Simulation summary

DFT (r2SCAN) gives an O atom (bonded to 1 In, 1 Ga and 1 Zn; 2.82 Å from the defect) at an O vacancy (charge 0; the missing O was bonded to 2 In and 1 Ga; nearest metals In at 1.7 Å, Ga at 1.7 Å, In at 1.8 Å, Zn at 3.4 Å and In at 3.8 Å) in amorphous InGaZnO4 of low density (4.75 g/cm³) (remark: not checked against measurements; a learned potential made the glass; with the core hole its sign may differ) an O 1s binding energy shift without final-state effects, relative to the O average in the defect-free film of 0.26 eV and a ΔEB(O 1s, initial state) with respect to the same site in the defect-free cell of 0.19 eV.